Within r2SCAN+SOC, Sr2MgAlIn2 (Cm) (remark: doubtful: it includes the strain energy of another functional's geometry) is found to have a ΔH_mix relative to Sr2MgIn3 (Cm) and Sr2MgAl3 (Cm) of -6.814 meV per atom.